DFT results

crystal	space group	case	theory	remark	result
trigonal cadmium zinc telluride (CdZn2Te3)	P3m1	substitutional In impurity at the Zn site (site 1 of 2), substitution level 1/8	PBEsol+D3	doubtful	net spin magnetization integrated over the cell 0.486 μ_B; largest on-site spin moment 0.121 μ_B
rhombohedral intermetallic CoFe	R-3m	substitutional Rh impurity at the Fe site, substitution level 1/16	revPBE	doubtful	net spin magnetization integrated over the cell 63.43 μ_B
orthorhombic Al4P3Sb	Amm2	neutral P vacancy (site 1 of 2), 32-atom simulation cell	DFT-PBE	doubtful	net spin magnetization integrated over the cell 0.040 μ_B; largest on-site spin moment 0.002 μ_B
tetragonal CdBeSi2P4	I-4	neutral Cd vacancy, 32-atom simulation cell	WC	doubtful	net spin magnetization integrated over the cell 0.183 μ_B; largest on-site spin moment 0.017 μ_B
rhombohedral indium aluminum oxide (InAlO3)	R-3	substitutional N impurity at the O site, substitution level 1/24	DFT-r2SCAN	-	net spin magnetization integrated over the cell 0.999 μ_B; largest on-site spin moment 0.554 μ_B
MgS	P63mc	In substituting for Mg (site 1 of 2), 1 in 16	DFT-r2SCAN	doubtful: the moment doesn't fit the electron count, so bands are partly filled on this k-mesh	net spin magnetization integrated over the cell 0.778 μ_B; largest on-site spin moment 0.167 μ_B
trigonal SnSi5C6	P3m1	substitutional Ga impurity at the Si site (site 1 of 5), substitution level 1/15	PBE+D3(BJ)	doubtful	net spin magnetization integrated over the cell 0.021 μ_B; largest on-site spin moment 0.002 μ_B
GaAl3N4	P3m1	neutral Al vacancy (site 3 of 3), 32-atom cell	PBE+D3(BJ)	doubtful: the moment doesn't fit the electron count, so bands are partly filled on this k-mesh	net spin magnetization integrated over the cell 1.438 μ_B; largest on-site spin moment 0.306 μ_B
orthorhombic strontium tin sulfide (SrSnS3)	Pnma	substitutional Bi impurity at the Sn site, substitution level 1/8	DFT-PBEsol	doubtful	net spin magnetization integrated over the cell 0.316 μ_B; largest on-site spin moment 0.031 μ_B
orthorhombic hafnium titanium vanadium oxide (HfTi2VO8)	Cmm2	neutral O vacancy (site 4 of 4), 24-atom simulation cell	DFT-HSE06	-	net spin magnetization integrated over the cell 4 μ_B; largest on-site spin moment 1.450 μ_B
SnSi2O6	C2	In substituting for Sn, 1 in 4	DFT-PBE	-	net spin magnetization integrated over the cell 1 μ_B; largest on-site spin moment 0.126 μ_B
tetragonal Hf2GeSiO8	I-4	substitutional Bi impurity at the Hf site (site 1 of 2), substitution level 1/4	revPBE	doubtful	net spin magnetization integrated over the cell 0.418 μ_B; largest on-site spin moment 0.077 μ_B
hexagonal MoSSe	P-6m2	substitutional P impurity at the S site, 25% P-doped	TPSS	doubtful	net spin magnetization integrated over the cell 0.149 μ_B; largest on-site spin moment 0.107 μ_B
hexagonal tungsten molybdenum sulfide (WMoS4)	P-6m2	neutral Mo on the S site (next to 3 Mo), 24-atom simulation cell	rev-vdW-DF2	-	net spin magnetization integrated over the cell 2.003 μ_B; largest on-site spin moment 1.656 μ_B
W3Se5S	-	substitutional Br impurity at the Se site (site 2 of 3) in a sheet, substitution level 1/20	DFT-HSE06	-	net spin magnetization integrated over the cell 1 μ_B; largest on-site spin moment 0.132 μ_B
2H-MoS2	-	neutral Mo on the S site, 24-atom simulation cell	rVV10	-	net spin magnetization integrated over the cell 2 μ_B; largest on-site spin moment 1.585 μ_B
Ag2BrI	R3m	S substituting for Br, 1 in 7	DFT-PBEsol	doubtful	net spin magnetization integrated over the cell 0.028 μ_B; largest on-site spin moment 0.003 μ_B
trigonal indium aluminum nitride (InAlN2)	P3m1	neutral Al vacancy, 36-atom simulation cell	optB88-vdW	doubtful: the moment doesn't fit the electron count, so bands are partly filled on this k-mesh	net spin magnetization integrated over the cell 2.889 μ_B; largest on-site spin moment 0.436 μ_B
3C-SiC	-	substitutional In impurity at the Si site, substitution level 1/27	DFT-r2SCAN	doubtful	net spin magnetization integrated over the cell 0.989 μ_B
rhombohedral yttrium silver fluoride (YAgF4)	R-3m	neutral Ag vacancy, 24-atom simulation cell	DFT-PBE	-	net spin magnetization integrated over the cell 1 μ_B; largest on-site spin moment 0.226 μ_B
rhombohedral lithium tantalum niobium oxide (Li2TaNbO6)	R3	neutral Ta vacancy, 40-atom simulation cell	DFT-PBE	doubtful	net spin magnetization integrated over the cell 4.999 μ_B
monoclinic barium strontium titanium oxide (Ba2SrTi3O9)	Pm	substitutional Fe impurity at the Ti site (site 1 of 2), substitution level 1/6	DFT-r2SCAN	-	net spin magnetization integrated over the cell 3.999 μ_B; largest on-site spin moment 3.321 μ_B
rhombohedral lanthanum yttrium aluminum oxide (LaYAl2O6)	R32	substitutional Ge impurity at the Al site, substitution level 1/8	DFT-PBEsol	doubtful	net spin magnetization integrated over the cell 0.401 μ_B; largest on-site spin moment 0.024 μ_B
monoclinic magnesium zinc oxide (MgZnO2)	C2	neutral Mg vacancy (site 2 of 3), 36-atom simulation cell	PBEsol+D3(BJ)	-	net spin magnetization integrated over the cell 2 μ_B; largest on-site spin moment 0.452 μ_B
rhombohedral scandium gallium aluminum oxide (Sc2GaAlO6)	R3	neutral Li interstitial defect, 40-atom simulation cell	vdW-DF2	doubtful	net spin magnetization integrated over the cell 1 μ_B; largest on-site spin moment 0.288 μ_B
monoclinic aluminum selenide (Al2Se3)	Cc	neutral Al vacancy (site 2 of 2), 30-atom simulation cell	DFT-PBEsol	-	net spin magnetization integrated over the cell 1 μ_B; largest on-site spin moment 0.155 μ_B
sulvanite-type Cu3TaS4	P-43m	neutral Ta vacancy, 32-atom cell	DFT-PBEsol	-	net spin magnetization integrated over the cell 1 μ_B; largest on-site spin moment 0.093 μ_B
rhombohedral magnesium aluminum oxide (Mg3Al2O6)	R3m	neutral Al vacancy (6-fold site), 44-atom simulation cell	RPBE	-	net spin magnetization integrated over the cell 3 μ_B; largest on-site spin moment 0.510 μ_B
trigonal MoWSe3Te	P3m1	substitutional P impurity at the Te site, substitution level 1/4	DFT-PBE	doubtful: the moment doesn't fit the electron count, so bands are partly filled on this k-mesh	net spin magnetization integrated over the cell 0.612 μ_B; largest on-site spin moment 0.087 μ_B
trigonal indium gallium aluminum arsenide (InGa2AlAs4)	P3m1	neutral As vacancy (next to 3 Ga and 1 In), 32-atom simulation cell	PBE0	doubtful	net spin magnetization integrated over the cell 0.500 μ_B; largest on-site spin moment 0.065 μ_B
trigonal magnesium zinc telluride (MgZn2Te3)	P3m1	substitutional P impurity at the Te site (next to 1 Mg and 3 Zn), 8.33% P-doped	DFT-HSE06	doubtful	net spin magnetization integrated over the cell 0.495 μ_B; largest on-site spin moment 0.043 μ_B
sinoite (Si2N2O)	-	substitutional F impurity at the O site, substitution level 1/6	DFT-PBE	-	net spin magnetization integrated over the cell 1 μ_B; largest on-site spin moment 0.221 μ_B